DFT results

1. Cs6Rb8Si4Te3F24 (R-3m): r²SCAN density 3.57 g/cm³, energy above competing phases 10 meV/atom, cohesive energy 4.24 eV/atom